Calculated properties

O_i near the a-ZrO2/a-Al2O3 interface, depth 4.4 Å in amorphous ZrO2 measured from interface 2, bonds to 2 O and 1 Zr in the +2 charge state and to 3 Zr in the -2 state by HSE06 (remark: one site in one model; shallow levels aren't counted; includes a wider rearrangement of the stack; the defect moves or rebonds away from this site; its depth differs with its charge) -> stable charge state at the a-ZrO2 VBM 2 e, equilibrium charge state at E_F = E_C in a-ZrO2 -2 e